* Ag3AsO4 [P-43n, no. 218], zinc incorporated on the silver sublattice, 1/12 substitution: r²SCAN substitution energy -1.7 eV
* vanadium tungsten nitride VW5N6 [P-6m2, no. 187], oxygen incorporated on the nitrogen sublattice (site 1 of 3), 1/24 substitution: GGA-PBEsol substitution energy -0.1 eV
* ordered Zr0.75Ti0.25O2 [Fmm2, no. 42], yttrium incorporated on the zirconium sublattice (4-fold site), 1/6 substitution: GGA-PBEsol (remark: doubtful: it relaxed to a cell whose proportions differ from the given one's by over 8%) substitution energy 2.1 eV
* orthorhombic SiSe2, ruthenium incorporated on the silicon sublattice, 1/12 substitution: r²SCAN (remark: doubtful: it includes the strain energy of another functional's geometry) substitution energy 2.2 eV